DFT (PBEsol) predicts that Mn diffusion along the coincidence interface of Cu(111) with N-terminated wurtzite AlN(000-1) (coincidence-site match of 13:9 surface cells, θ = 13.9°, AlN strain -2.2%, -2.2%) (remark: the same calculation in r2SCAN missed its lab check; an idealized interface; may depend on the cell's width; the cell's two interfaces act on each other across the thin layer) has a ΔE_seg (reference: most stable solute site in bulk Cu, negative = segregation favored) of -0.88 eV.
LAK on r2SCAN geometries gives a Ga atom (bonded to 4 O at 1.81 to 1.85 Å) in amorphous In-Ga-Zn oxide (In:Ga:Zn = 1:4:1) (defect-free, quenched sample 6) (remark: such values missed their lab check; a learned potential made the glass) a ⁷¹Ga quadrupolar coupling constant C_Q of 20.4 MHz.
rev-vdW-DF2 predicts that the band of the symmetric C-H stretch of CH2 bonded to two C (one mode per cell) at the reacting site after the step O-H* + Ru(EtCp)2 → O-Ru(EtCp)* + EtCpH on hydroxyl-terminated α-Al2O3(0001) (15.3 μ-OH/nm²) (A_cell = 1.4 nm²) (remark: such values missed their lab check in r2SCAN+rVV10; the product may have lower forms) has a harmonic frequency of 2897 cm-1.
optB88-vdW//rev-vdW-DF2 predicts that the reaction Zr(cyclo[C(CH2)CHCHCHCH])* → Zr* + cyclo[C(CH2)CHCHCHCH]* on Al-terminated D023-ZrAl3(110) (remark: this method puts whole depositions too far uphill) has a ΔE_rxn (species adsorbed separately) of 1.94 eV.
r2SCAN-D4/SMD//B3LYP-D4 predicts that the Ga–O bond-breaking step in the wet etching of Ga2O3 (modeled by the Ga(OH)2(H2O)-OGa(OH)2(H2O) cluster) by CH3COOH(aq) (3 added explicit waters, c(etchant) = 1 mol/L, via initial addition of the new group to the metal) (remark: this method missed its lab check; the metal has fewer neighbors than in many solids, so may react far more easily than its film; the metal may hold too few waters; ωB97M-V's barriers on metals are below measured ones; forms with a further bridge, which can be much lower, were left out) has a ΔG‡(25 °C, largest rise from reactants or any earlier minimum) of 48.1 kJ/mol and a log10 k (Eyring, per bond, k in s⁻¹, 25 °C, 1 M etchant) of 4.4.
LAK on r2SCAN geometries gives an O atom (bonded to 1 Ga and 2 Zn at 1.80 to 1.97 Å) in amorphous gallium zinc oxide with an atomic Ga:Zn ratio of 1:2 (melt-quench model no. 7, without defects) (remark: such values missed their lab check; a learned potential made the glass) an electric quadrupole coupling constant C_Q of the O-17 nucleus of 3.84 MHz.
HSE06 on r2SCAN geometries predicts that an O atom (bonded to 2 In and 2 Zn; to 2 In and 1 Zn without the defect; 3.96 Å from the defect) at an O vacancy (charge +2; the missing O was bonded to 1 In, 1 Ga and 2 Zn; nearest metals Zn at 2.2 Å, Zn at 2.4 Å, Ga at 2.5 Å, In at 2.6 Å and Ga at 3.5 Å) in amorphous InGaZnO4 (a-InGaZnO4) (remark: such values missed their lab check; a learned potential made the glass) has an electric quadrupole coupling constant C_Q of the O-17 nucleus of -3.66 MHz.
HSE06 hybrid DFT predicts that W-site Ti in 2H-tungsten diselenide (spin-polarized, total moment 0 μB at charge state 0 and 1 μB at charge state -1) (remark: the spin is unsure) has a mass-weighted lattice relaxation ΔQ between the 0 and -1 charge states of 1.01 amu^½ Å and a largest atomic displacement between the 0 and -1 charge states of 0.04 Å.
HSE06 on r2SCAN geometries predicts that a Ga atom (bonded to 5 O and 1 H; to 5 O without the defect; 2.11 Å from the defect) at an O vacancy with one H 3.9 Å away (charge -1; as H on metal; the missing O was bonded to 1 In and 2 Ga; the metals nearest to the vacant site are In at 1.4 Å, Ga at 1.7 Å, Zn at 2.2 Å, Ga at 2.8 Å and Zn at 3.6 Å) in amorphous In-Ga-Zn oxide (In:Ga:Zn = 1:2:1) (remark: such values missed their lab check; a learned potential made the glass; metals trap two of the electrons, and in HSE06 such forms are almost never as stable as charge +1) has a ⁷¹Ga quadrupolar coupling constant C_Q of 21.0 MHz.
r2SCAN+rVV10//rev-vdW-DF2 gives MoO2I2 adsorbed on Mo(321) with an H precoverage of 10.8 nm⁻² (lateral cell area: 1.11 nm²) (remark: the same calculation in rev-vdW-DF2 missed its lab check on clean surfaces; the layer rearranges into a higher form than its reference, and a lower one may exist; it may split as it lands) a ΔE_ads (negative for stable adsorption) of -5.85 eV and a change in adsorbate binding energy from the clean surface (positive = weakened, negative = strengthened) of 1.96 eV.
HSE06 hybrid DFT gives a defect pair of Zr-site La and O-site N in zircon (ZrSiO4) (energetically preferred configuration in each charge state) (remark: the spin is unsure; the pair may not be bound; the supercell may bias an open shell's anisotropy; not checked against measurements) an ε(0/-1) − E_VBM at ΔV/V = -1.5% (hydrostatic) of 2.065 eV, an ε(0/-1) − E_VBM at ΔV/V = +1.5% (hydrostatic) of 2.063 eV, an ε(0/-1) − E_VBM at -2% biaxial (001) strain of 2.032 eV, an ε(0/-1) − E_VBM at +2% biaxial (001) strain of 2.084 eV, an ε(0/-1) − E_VBM for the lowest-energy orientation under [100] uniaxial stress at -1% strain of 2.072 eV and an ε(0/-1) − E_VBM for the lowest-energy orientation under [100] uniaxial stress at +1% strain of 2.086 eV.
ωB97M-V/SMD//B3LYP-D4 gives the aqueous cleavage of the Zn-Te bond of Zn(OH)(H2O)2-TeH (a cluster model of ZnTe) by acid hydrolysis with H3O⁺ (3 further explicit waters, etchant at 1 mol/L, hydrolysis) (remark: this method missed its lab check; the change with temperature is unreliable; the metal has fewer neighbors than in many solids, so may react far more easily than its film; the metal may hold too few waters; ωB97M-V's barriers on metals are below measured ones) a ΔG‡(80 °C, largest rise from reactants or any earlier minimum) of 40.0 kJ/mol, a log10 k (Eyring, per bond, k in s⁻¹, 80 °C, 1 M etchant) of 7.0, a ΔG‡(160 °C, largest rise from reactants or any earlier minimum) of 39.4 kJ/mol and a log10 k (Eyring, per bond, k in s⁻¹, 160 °C, 1 M etchant) of 8.2.
r2SCAN meta-GGA gives interstitial platinum atom at a 30° Shockley partial dislocation in silicon (space group Fd-3m, #227) (Burgers vector 1/6⟨112⟩, line along ⟨110⟩, glide plane (111), core structure: glide set, with its core atoms paired along the line, one defect per 15.4 Å of line) a dNN(Pt) at the dislocation core, q = 0 of 2.36 Å, a net atomic charge of Pt at the dislocation core from Löwdin population analysis, charge state 0 of 0.34 e, a separation between the most favourable binding site and the centre of the dislocation core in charge state 0 of 1.2 Å and an excess Voronoi volume, in the undecorated dislocation core, of the lowest-energy site for defect charge 0 of 3.7 %.
HSE06 hybrid DFT predicts that N_O near the a-Al2O3/a-In3GaZn2O8 interface (6.9 angstroms inside the In3GaZn2O8 (amorphous) from interface 1) (remark: one site in one model; a metastable level; this method missed its lab check) has a (0/-1) charge transition level above the a-In3GaZn2O8 VBM of 1.02 eV.
r2SCAN + harmonic transition-state theory gives a C dangling bond (backed by three Si) near the interface of Al2O3 on 4H-SiC(0001) (0.9 Å into the 4H-SiC from interface 2, the C face, (000-1), of 4H-SiC against Al2O3, total charge +1, reaction: C-H → bare C + H in a nearby bond) (remark: one path at one site in one model; the bonds that change differ from those named; only H's modes are counted; no tunnelling; the same calculation in HSE06 missed its lab check) a hydrogen/deuterium rate ratio of the back reaction at 125 °C of 3.2 and a hydrogen/deuterium rate ratio of the back reaction at 400 °C of 2.1.
LAK on r2SCAN geometries predicts that an In atom (bonded to 5 O; 3.60 Å from the defect) at interstitial H (charge -1; as H on metal; nearest metals Zn at 1.6 Å, In at 1.8 Å, Zn at 2.3 Å, Zn at 3.3 Å and In at 3.4 Å) in amorphous indium zinc oxide with an atomic In:Zn ratio of 1:2 (remark: such values missed their lab check, which had only other elements; a learned potential made the glass; usually not the lowest form at this charge; the sign means little, as η is near 1) has a ¹¹⁵In nuclear quadrupole coupling constant (C_Q) of -140 MHz.
transition-state theory on HSE06//r2SCAN+rVV10 with r2SCAN+rVV10's prefactor gives one adsorbed Ga atom on the bare (110) surface of InAs (remark: the same calculation in r2SCAN+rVV10 missed its lab check on barriers) a per-path rate constant for hopping in the lowest-barrier direction at 25 °C of 1.3e+09 s⁻¹, a per-path rate constant for hopping in the lowest-barrier direction at 100 °C of 5.6e+09 s⁻¹, a per-path rate constant for hopping in the lowest-barrier direction at 250 °C of 2.9e+10 s⁻¹ and a per-path rate constant for hopping in the lowest-barrier direction at 400 °C of 7.2e+10 s⁻¹.
PBEsol + non-self-consistent spin-orbit coupling on rescaled r2SCAN geometries gives a free-standing 0.71 nm thick (0001) film of WC (space group P-6m2) (5 atomic layers, both faces W-terminated, with 6.8 H atoms/nm² adsorbed in an ordered layer on the top face, 300 K, current along [11-20]) (remark: not checked against measurements) a conductance per unit width in the ballistic limit (Fermi energy shifted by -0.2 eV) of 5.85 G₀/nm, a conductance per unit width in the ballistic limit (Fermi energy shifted by -0.1 eV) of 6.10 G₀/nm, a conductance per unit width in the ballistic limit (Fermi energy shifted by +0.1 eV) of 6.00 G₀/nm and a conductance per unit width in the ballistic limit (Fermi energy shifted by +0.2 eV) of 6.09 G₀/nm.
r2SCAN meta-GGA gives tantalum trialuminide (space group I4/mmm, #139) (D0₂₂ lattice under equibiaxial tension in (110), out-of-plane stress relaxed) a mean in-plane Cauchy stress at a biaxial strain of 0.8% of 2.82 GPa, a mean in-plane Cauchy stress at a biaxial strain of 2% of 6.63 GPa, a mean in-plane Cauchy stress at a biaxial strain of 4% of 12.0 GPa, a mean in-plane Cauchy stress at a biaxial strain of 6% of 16.3 GPa, a mean in-plane Cauchy stress at a biaxial strain of 8% of 19.6 GPa and a mean in-plane Cauchy stress at a biaxial strain of 10% of 22.0 GPa.
LC-ωPBE predicts that the Si dangling bond with one O and two C back-bonds close to the interface between a SiO2 overlayer and 3C-SiC(001) (0.8 Å into the 3C-SiC from interface 1, total charge 0, reaction: Si• + H2O → Si-OH + H) (remark: one path at one site in one model; the bonds that change differ from those named; not checked against measurements) has an initial-state energy, EIS, with the lone neutral dangling bond and H2O in the gas phase as the energy zero of -0.10 eV.
r2SCAN with a full core hole predicts that an O atom (neighbours Ga at 2.03 Å (which has 5 O), In at 2.08 Å (4 O), In at 2.14 Å (6 O); 2.39 Å from the defect) at an O vacancy (charge +2; the missing O was bonded to 4 In; nearest metals In at 2.2 Å, In at 2.4 Å, In at 2.6 Å, In at 2.7 Å and In at 3.5 Å) in amorphous indium gallium oxide with an atomic In:Ga ratio of 2:1 (spectrum broadened by 1 eV, photon energies calibrated using the experimental ZnO peak) (remark: such values missed their lab check; a learned potential made the glass) has an O K-edge absorption threshold (taken at a cross-section of 0.25 Mb) of 530.87 eV, a spectral centroid Ec of the oxygen K-edge absorption in the range 528 to 548 eV of 538.67 eV, a location of the 1st of 4 maxima in the O K-edge absorption cross-section of 532.1 eV, a photon energy of O K-edge absorption peak 2 of 4 of 534.3 eV, an O K-edge XANES peak position (peak 3 of 4) of 541.0 eV and an energy position of peak 4 of 4 in the O K-edge X-ray absorption near-edge structure of 544.0 eV.
ωB97M-V/SMD//B3LYP-D4 with no outer waters predicts that the aqueous conversion of [La(C6H5O2)(H2O)8]²⁺ (tricapped trigonal prismatic, singlet, ligand bound by 1 phenolic O, protonated at phenolic O) to [La(C6H5O2)(H2O)7]²⁺ (square antiprismatic, singlet, ligand bound by 1 phenolic O, protonated at phenolic O) (balanced by liquid water; ligand, in any protonation state: catecholate) (remark: not checked against measurements) has a ΔG°(25 °C) of -5.9 kJ/mol.
HSE06 hybrid DFT gives a defect pair of Ga-site Ge and Ga-site Mn in hexagonal gallium nitride (charge 0, spin 5/2, about C1 symmetry, nucleus: Ga with 4 N at 1.89 to 2.01 Å, 3.18 Å from the atom with the most spin) (remark: the isotropic part lacks core polarization) a smallest-magnitude principal value of the ⁶⁹Ga hyperfine tensor of 8.56 MHz, a ⁶⁹Ga A-tensor eigenvalue of intermediate magnitude of 9.39 MHz and a largest-magnitude principal value of the ⁶⁹Ga hyperfine tensor of 10.7 MHz.
CCSD(T)//ωB97X-D3(BJ) gives the gas-phase dissociation LaPhCl2 → LaCl2 + Ph (remark: not checked against measurements) a bond dissociation energy at 0 K of 3.45 eV.
HSE06 hybrid DFT predicts that a defect pair of Si-site C and Si-site Hf in beta-silicon nitride (space group P63/m, #176) (spin-polarized, total moment 1 μB at charge state -1 and 0 μB at charge state -2) (remark: it has rearranged away from the named sites; such energies were too low in their lab check) has a vertical PL energy, conduction band electron captured by the defect at q = -1 of 0.20 eV, a vertical absorption energy for exciting an electron from the defect at charge -2 to the conduction band of 4.91 eV, a photon energy of vertical emission on hole capture at charge -2, if radiative of 0.86 eV and a vertical photoionisation energy for hole release from charge state -1 of 5.57 eV.
LAK on r2SCAN geometries gives an H atom (of a hydroxyl; nearest O at 0.970 and 2.28 Å; its O has Zn at 2.03 Å (which has 4 O), Ga at 2.04 Å (5 O), Zn at 2.15 Å (4 O)) at interstitial H (charge -1; as a hydroxyl; nearest metals Ga at 2.4 Å, Zn at 2.4 Å, Zn at 2.5 Å, Ga at 3.0 Å and Ga at 3.4 Å) in amorphous gallium zinc oxide with an atomic Ga:Zn ratio of 2:1 (remark: such values missed their lab check, which had only other elements; a learned potential made the glass; metals trap two of the electrons; includes a lasting rearrangement of the glass) a ²H QCC (C_Q) of 0.287 MHz and a η (EFG) of 0.04.
B3LYP-D4/C-PCM predicts that the third transition state in the aqueous cleavage of the Si-O bond of SiF3-OGa(OH)2(H2O) (a cluster model of a silicate of Ga) by H3PO4 (3 further explicit waters, etchant at 1 mol/L, associative path; at this point: Si-O forms) has a Si–O(leaving group) distance of 1.765 Å, an imaginary frequency magnitude of 50 cm-1, a d(Si–O) of the forming bond of 3.249 Å and an entering group–reaction centre–leaving group angle of 74 °.
r2SCAN meta-GGA gives In on Hf's site next to Nb on Hf's site in monoclinic HfO2 (space group P21/c) (net spin 0 μB at charge 0 and 1 μB at charge -1) (remark: the host also self-traps holes; such values missed their lab check) an emission FWHM at 0 K for hole capture in charge state -1 of 0.54 eV.
r2SCAN meta-GGA predicts that the N-terminated rock-salt TaN(111) / Si-terminated fluorite CoSi2(111) junction (written bottom/top, 13:9 surface unit cells matched, mismatch strain up to 0.3%, each crystal twisted by 14° from the previous one (close-packed rows)) (remark: an idealized interface; a layer is distorted or partly rebuilt) has an interlayer spacing (between the lower TaN and the upper CoSi2) of 2.69 Å, a smallest nearest-neighbour N–Si separation between the lower TaN and upper CoSi2 crystals of 2.93 Å, a smallest nearest-neighbour N–Co separation between the lower TaN and upper CoSi2 crystals of 3.26 Å, a smallest nearest-neighbour Ta–Si separation between the lower TaN and upper CoSi2 crystals of 2.52 Å and a smallest nearest-neighbour Ta–Co separation between the lower TaN and upper CoSi2 crystals of 2.59 Å.
PBEsol ΔSCF on r2SCAN+rVV10 geometries predicts that a C atom (in C4H10AlO; bonded to 3 H and Al) of the adsorbed product of the step N-H* + AlMe2(OiPr) → N-AlMe(OiPr)* + CH4 on TiN(111) slab capped by a complete layer of NH in place of the next N plane (surface concentration Γ = 1.08 nm⁻²) (remark: not checked against measurements; an idealized termination; the product may have lower forms; the hole is probably overscreened in this small cell) has a ΔBE (C 1s, adsorbate-free surface WF added) vs. C bonded to 3 H and Al in the gas-phase DMAI monomer, AlMe2(OiPr) of -2.89 eV.
HSE06 on r2SCAN+rVV10 geometries predicts that zinc-blende AlN co-doped with 4.17% Si on the cation sublattice and 4.17% C on the anion sublattice (unstressed, disorder represented by a single Al46Si2C2N46 quasirandom cell) (remark: not checked against measurements) has an energy referenced to the wurtzite polymorph of 51.2 meV per formula unit.
rev-vdW-DF2 predicts that the reaction Ta((CH3)3CN)(HN(CH3)2)(N(CH3)2)2(NH)* → Ta((CH3)3CN)(N(CH3)2)2(NH)* + HN(CH3)2* on N-terminated ε-TaN(10-11) (remark: this method missed its lab check; only an estimate, as no saddle converged) has an activation barrier relative to the adsorbed reactant of 0.61 eV.